{"compound": "CaMnCl4", "space_group": "P2/m", "method": "rev-vdW-DF2", "theoretical bandgap energy [eV]": 1.9}
{"compound": "1T''-VTe2", "space_group": "C2/m", "system": "+1.8% shear strain between [100] and [010]", "method": "DFT (LDA)", "DOS within ~0.2 eV of EF [states/eV per atom]": 0.605}